Crystal; System; Method; Remark; Result
reaction Si2H6* → 2 SiH3* on Co/Si-terminated CoSi(100) precovered with 1.3 iPr-amd per nm²; 1.56 nm² cell, iPr-amd: N,N'-diisopropylacetamidinate; harmonic transition-state theory on optB88-vdW//rev-vdW-DF2; "the same calculation in rev-vdW-DF2 missed its lab check on clean surfaces' barriers; the barrier may be too high, as the path starts above the reactants' lowest state"; "log10 of the backward rate constant in site⁻¹ s⁻¹ at 300 °C and unit coverages -1.2; log10(reaction probability per collision from the gas) at 300 °C, site blocking by the layer ignored 0.0"
reaction CH3* → CH2* + H* on Si-terminated NbSi2(10-12) precovered with 7.8 CH3 per nm²; in-plane cell area 1.53 nm²; harmonic transition-state theory on rev-vdW-DF2; "this method missed its lab check on clean surfaces' barriers; the surface itself rearranges; an adsorbed state may be short-lived; the layer rearranges into a higher form than its reference, and a lower one may exist; may include a further rebuilding of the surface"; log10 of the backward rate constant in site⁻¹ s⁻¹ at 300 °C and unit coverages 7.3
dissociation of adsorbed SiCl₂I₂ to adsorbed SiClI₂ and Cl on Sc/Si-terminated ScSi(010) (unit cell with c < a < b); -; harmonic transition-state theory on optB88-vdW//rev-vdW-DF2; "the same calculation in rev-vdW-DF2 missed its lab check on barriers; a lower path, on which other bonds change too, may exist; it probably has a faster way to split; only an estimate, as no saddle converged; a reactant or product has no intact minimum"; log10 of the backward rate constant in site⁻¹ s⁻¹ at 300 °C and unit coverages -23.2
formation of RuF₄* and CH₃CH(CH₂)CH₃* from Ru(CH₃CH(CH₂)CH₃)F₄* on RuAl(110) terminated by both Al and Ru atoms; -; harmonic transition-state theory on r2SCAN+rVV10//rev-vdW-DF2; "the same calculation in rev-vdW-DF2 missed its lab check on barriers; the energy of spin polarization is rev-vdW-DF2's; the slab's lower magnetic state isn't used"; log10 of the backward rate constant in site⁻¹ s⁻¹ at 300 °C and unit coverages -6.4
the reaction Si2H6* → SiH3SiH2* + H* on Si-terminated MnP-type RhSi(011) (axes b < a < c); -; harmonic transition-state theory on r2SCAN+rVV10//rev-vdW-DF2; "the same calculation in rev-vdW-DF2 missed its lab check on barriers; an adsorbate has partly split; further bonds break past the saddle"; log10 of the backward rate constant in site⁻¹ s⁻¹ at 300 °C and unit coverages 3.3
the reaction AlH3Cl* → AlH2Cl* + H* on Mo(110); -; harmonic transition-state theory on optB88-vdW//rev-vdW-DF2; "the same calculation in rev-vdW-DF2 missed its lab check on barriers; the path may not begin at the reactant's pose; no saddle was found on the path"; log10 of the backward rate constant in site⁻¹ s⁻¹ at 300 °C and unit coverages 7.3
CHC(ads) → CH(ads) + C(ads) on mixed-terminated (Al/Co) CoAl(110); -; harmonic transition-state theory on rev-vdW-DF2; this method missed its lab check on barriers; log10 of the backward rate constant in site⁻¹ s⁻¹ at 300 °C and unit coverages -1.3
Ni(tmeda)Cl₂* + AlI₃* → Ni(tmeda)Cl* + AlClI₃* on Ni₂Al₃(101̄1) (Al-terminated); tmeda: tetramethylethylenediamine; harmonic transition-state theory on rev-vdW-DF2; "this method missed its lab check on barriers; an adsorbate has partly split; further bonds break past the saddle"; log10 of the backward rate constant in site⁻¹ s⁻¹ at 300 °C and unit coverages 9.3
the reaction HI* → H* + I* on Rh(111) precovered with 7.0 Cl per nm²; 1.01 nm² cell; harmonic transition-state theory on optB88-vdW//rev-vdW-DF2; the same calculation in rev-vdW-DF2 missed its lab check on clean surfaces' barriers; log10 of the backward rate constant in site⁻¹ s⁻¹ at 300 °C and unit coverages 4.9
surface reaction CO(ads) → C(ads) + O(ads) on Si-terminated NiSi₂(111) with 15.6 Si per nm² preadsorbed; in-plane cell area 1.15 nm²; harmonic transition-state theory on optB88-vdW//rev-vdW-DF2; "the same calculation in rev-vdW-DF2 missed its lab check on clean surfaces' barriers; the surface itself rearranges; an adsorbed state may be short-lived; the barrier may be too high, as the path starts above the reactants' lowest state"; log10 of the backward rate constant in site⁻¹ s⁻¹ at 300 °C and unit coverages 2.0
reaction Ni(EtCp)* → Ni(cyclo[C(CHCH3)CHCHCHCH])* + H* on Ni(111); -; harmonic transition-state theory on RPBE//rev-vdW-DF2; an adsorbate's ring lies on the surface, and has nearly left its metal; log10 of the backward rate constant in site⁻¹ s⁻¹ at 300 °C and unit coverages 11.4
reaction Ir(EtCp)(chd)* + O* → Ir(cyclo[CH2CHCHCHCHCH])(EtCp)* + OH* on Ir(100); chd: 1,3-cyclohexadiene; harmonic transition-state theory on r2SCAN+rVV10//rev-vdW-DF2; "the same calculation in rev-vdW-DF2 missed its lab check on barriers; an adsorbate's ring lies on the surface, and has nearly left its metal; a lower path, on which other bonds change too, may exist"; log10 of the backward rate constant in site⁻¹ s⁻¹ at 300 °C and unit coverages -35.8